With PBE+D3(BJ), we obtain for a neutral tin-on-platinum antisite defect in PtSnS2Se2 (space group No. 156) (vs. pure elements, 24 atoms/cell) a formation energy of -0.40 eV.
Calculations on the (10-10) facet of ZnGeN2 (space group No. 166) (t_film = 4.3 Å) with HSE06+D3(BJ) (remark: doubtful) yield a work function of 5.10 eV.
With HSE06@PBE, we obtain for a neutral sulfur monovacancy (site 1 of 3) in a sheet of ordered BiSbSe0.5S1.5Te (20-atom supercell) (remark: doubtful) an ionization energy of 5.23 eV.
With HSE06@PBE, we obtain for a (100) surface slab of ordered Sn0.5Si0.5O2 (slab thickness of about 9 Å, indexed in the ordered cell, O atoms nearest the surface replaced with Se) an electron affinity of 4.61 eV.
With AM05, we obtain for the (110) facet of CdAu2Ca (space group No. 225) (t_film = 4.9 Å) a surface energy of 0.86 J/m².
Calculations on the (010) facet of ordered Zr0.5Ti0.5Si2 (space group No. 38) (t_film = 3.6 Å) with LDA yield a surface energy of 2.32 J/m².
With HSE06@PBE, we obtain for the (111) surface of cubic SrF2 (space group Fm-3m) (13.3 Å film) an electron affinity of 1.04 eV.
With LDA, we obtain for a sheet of Sn3S5Se (space group Cm) (2 layers) (remark: doubtful) an electron affinity of 5.31 eV.
With PBEsol, we obtain for the (010) facet of CaSrSi (space group No. 62) (t_film = 9.8 Å) an electron affinity of 2.56 eV.
Calculations on the (100) facet of MoSi2-type CuHf2 (space group No. 139) (t_film = 7.8 Å) with PBE yield a density of states within about 0.2 eV of the Fermi level of 1.001 states/eV per atom.
Calculations on Sb substituting for Mo in MoRe3S4Te4 (space group R3m) (1 in 4) with r²SCAN yield a substitution energy of 2.92 eV.
With PBE, we obtain for ordered In0.5Ga0.25Al0.25N (space group No. 6) a lattice constant a of 5.414 Å, a lattice constant b of 3.355 Å, a lattice constant c of 5.917 Å, a density of 5.908 g/cm³, a mean distance to the nearest neighbour of 1.982 Å and a β of the conventional cell of 90.23 °.
With PBEsol, we obtain for a gallium dopant on an antimony site in BiNb6Sb (space group No. 200) (1-in-4 replacement) a lattice constant a of 5.256 Å, a mean distance from the doped site to its 12 nearest neighbours of 2.891 Å and a change in volume per atom of -0.590 %.
With PET-MAD-S 1.6 (machine-learned potential), we obtain for ordered Ba0.5Sr0.5Si6 (space group No. 38) a transverse speed of sound in a polycrystal of 3.742 km/s and an elastic Debye temperature of 457.7 K.
With LDA, we obtain for a sheet of SnPt2S2Se4 (space group C2) (1 layer) (remark: doubtful: it includes the strain energy of another functional's geometry) a formation energy of -0.40 eV per atom.
Calculations on the (11-20) facet of ordered YGa0.5In0.5N2 (space group No. 166) (t_film = 8.4 Å) with revPBE (remark: doubtful: it includes the strain energy of another functional's geometry) yield a surface energy of 1.63 J/m².
With PBEsol, we obtain for the (11-20) facet of Pb3Sn2Si3 (space group No. 156) (t_film = 6.6 Å) (remark: doubtful: it includes the strain energy of another functional's geometry) a surface energy of 0.25 J/m².
With SevenNet-0 (machine-learned potential), we obtain for an atomically thin sheet of ordered FeS0.5Te0.375Se0.125 (remark: doubtful: the cell and its end members may not have kept one structure) an energy of mixing from Fe2SSe and Fe2STe as such sheets of 1.594 meV/atom.
Calculations on Ga3In2AlAs6 (space group No. 157) with RPBE yield a calculated band gap of 0.33 eV.
Calculations on an atomically thin sheet of Ta2Se5 (space group No. 59) (2 layers thick) with PBE+D3(BJ) yield an electron effective mass of 0.35 electron masses.
With PBE, we obtain for a neutral indium monovacancy in ordered In0.25Al0.75As (space group No. 160) (32-atom supercell) a mean outward shift of the defect site's first shell of neighbours of -0.275 Å and a largest shift of a host atom of 0.402 Å.
Experiment gives NaO4I (I41/a) a = 5.331, c = 11.954 Å (tetragonal) and a density of 4174 kg/m³ (tetragonal, 298 K). Calculations on scheelite-type NaO4I (space group I41/a) with r²SCAN yield a lattice constant a of 5.318 Å, a lattice constant c of 11.83 Å, a density of 4.246 g/cm³, a mean distance to the nearest neighbour of 1.901 Å and a shortest distance between two atoms of 1.779 Å.
With PBE, we obtain for a neutral gold monovacancy in AuPd (space group No. 166) (Pd-rich limit, 32-atom supercell) a formation energy of 1.02 eV.
Calculations on an atomically thin sheet of ordered In0.5Ga0.5Se (space group No. 156) (2 layers thick) with PBE+D3(BJ) yield a cleavage energy of 0.31 J/m².